Calculated properties

Compound & Space group & Theory & Electron λ$_{mfp}$ (300 K, r2SCAN) [nm] \\
\hline
Ag$_3$Pd$_2$Hf & P4/nmm, tetragonal & phonons alone in r2SCAN, at 300 K & 13.4 \\